First-principles data

We ran harmonic transition-state theory on rev-vdW-DF2 on Ni(CO)* → Ni* + CO* on the Al/Ni-terminated NiAl(110) surface with 4.3 Al(CH₃) nm⁻² preadsorbed (supercell area of 0.94 nm²) (remark: this method missed its lab check on clean surfaces' barriers; the barrier may be too high, as the path starts above the reactants' lowest state) and found that its log10 kf(200 °C) in s⁻¹ is -6.8, its log10 kf(300 °C) in s⁻¹ is -3.3, its log10 kf(400 °C) in s⁻¹ is -0.9 and its log10 of the reverse rate constant in s⁻¹ at 300 °C, per site at unit coverages is 1.8.

We ran harmonic transition-state theory on RPBE//rev-vdW-DF2 on the reaction MoH2Cp2* → MoHCp2* + H* on Si-terminated tetragonal MoSi2(112) precovered with 4.8 CH3 per nm² (1.65 nm² cell) (remark: the surface itself rearranges; the layer rearranges into a higher form than its reference, and a lower one may exist; may be too fast, as any rise to the separated fragments isn't counted; the reactant is unbound in this method, so this means little) and found that its log10 kf(200 °C) in s⁻¹ is -14.9, its log10 kf(300 °C) in s⁻¹ is -10.1 and its log10 kf(400 °C) in s⁻¹ is -6.8.

When the reaction Ir(C2H4)2(acac)* → Ir(C2H4)(acac)* + C2H4* on Ir(111) precovered with 7.4 Si per nm² (1.61 nm² cell, acac: acetylacetonate) is calculated with harmonic transition-state theory on RPBE//rev-vdW-DF2 (remark: the surface itself rearranges; may be too fast, as any rise to the separated fragments isn't counted), the log10 kf(200 °C) in s⁻¹ is 3.7, the log10 kf(300 °C) in s⁻¹ is 5.4, the log10 kf(400 °C) in s⁻¹ is 6.6 and the common logarithm of the reaction probability per molecule striking the surface from the gas at 300 °C is -4.3.

We ran harmonic transition-state theory on optB88-vdW//rev-vdW-DF2 on the reaction CH* + O* → OH* + C* on Rh(100) (remark: the same calculation in rev-vdW-DF2 missed its lab check on barriers) and found that its 200 °C forward rate constant per site at unit coverages, log10(k/s⁻¹) is -5.0, its 300 °C forward rate constant per site at unit coverages, log10(k/s⁻¹) is -2.0, its 400 °C forward rate constant per site at unit coverages, log10(k/s⁻¹) is 0.2 and its log10 of the reverse rate constant in s⁻¹ at 300 °C, per site at unit coverages is -3.3.

When the reaction Al(CH3CH(CH2)CH3)3* → Al(CH3CH(CH2)CH3)2* + CH3CH(CH2)CH3* on Al-terminated θ-CuAl2(001) precovered with 5.5 I per nm² (supercell area of 1.83 nm²) is calculated with harmonic transition-state theory on rev-vdW-DF2 (remark: this method missed its lab check on clean surfaces' barriers; it may split as it lands; the surface itself rearranges; the layer rearranges into a higher form than its reference, and a lower one may exist; the search may have missed a lower arrangement of the layer; only an estimate, as no saddle converged; may be too fast, as any rise to the separated fragments isn't counted), the log10 kf(200 °C) in s⁻¹ is 2.3, the log10 kf(300 °C) in s⁻¹ is 3.9 and the log10 kf(400 °C) in s⁻¹ is 5.0.

When the reaction Co(CH2CHCH2)(CO)3* → Co(CH2CHCH2)(CO)2* + CO* on Co/Si-terminated CoSi(100) precovered with 5.1 CH3 per nm² (1.56 nm² cell) is calculated with harmonic transition-state theory on r2SCAN+rVV10//rev-vdW-DF2 (remark: the same calculation in rev-vdW-DF2 missed its lab check on clean surfaces' barriers; the slab's lower magnetic state isn't used; may be too fast, as any rise to the separated fragments isn't counted), the log10 kf(200 °C) in s⁻¹ is 6.3, the log10 kf(300 °C) in s⁻¹ is 7.5, the log10 kf(400 °C) in s⁻¹ is 8.4 and the base-10 logarithm of the reaction probability per incident gas molecule at 300 °C, if not blocked by the layer is -0.8.

When the reaction Ru(CH3C(O)CHC(CH2)O)(acac)(CO)2* → Ru(acac)(CO)2* + CH3C(O)CHC(CH2)O* on Ru(0001) (acac: acetylacetonate) is calculated with harmonic transition-state theory on r2SCAN+rVV10//rev-vdW-DF2 (remark: the same calculation in rev-vdW-DF2 missed its lab check on barriers; the barrier may be far too high, as the top wasn't joined to the reactant; no saddle, as the path falls straight to the products), the log10 kf(200 °C) in s⁻¹ is 6.7, the log10 kf(300 °C) in s⁻¹ is 7.7 and the log10 kf(400 °C) in s⁻¹ is 8.5.

When splitting of chemisorbed CH₃CH₂CH₂CH into adsorbed CH₃CH₂CH₂C and a hydrogen adatom on Al-terminated Ni₂Al₃(101̄1) is calculated with harmonic transition-state theory on r2SCAN+rVV10//rev-vdW-DF2 (remark: the same calculation in rev-vdW-DF2 missed its lab check on barriers), the log10 kf(200 °C) in s⁻¹ is 0.8, the log10 kf(300 °C) in s⁻¹ is 3.0, the log10 kf(400 °C) in s⁻¹ is 4.5 and the log10 of the reverse rate constant in s⁻¹ at 300 °C, per site at unit coverages is -3.4.